First-principles data

In₃Mg₂Si₄Sr₂Zn (No. 8) | r2SCAN | calculated E_gap: 0.00 eV
Cu₄GaY (No. 65) | PET-OMat-S (machine-learned potential) | Voigt–Reuss–Hill shear modulus: 44.07 GPa | E_VRH: 115.5 GPa | ν (Hill average): 0.310 | longitudinal wave velocity of the polycrystalline aggregate: 4.642 km/s | polycrystalline transverse sound velocity: 2.435 km/s | θD from the mean sound velocity: 326.1 K
Nb3W6Ta2Mo (Immm), at 1.5 GPa | r2SCAN | calculated E_gap: 0.00 eV
Co₂Ga₂Se₅ (No. 164), under 1.5 GPa pressure | LDA | magnetic moment: 0.12 μB/atom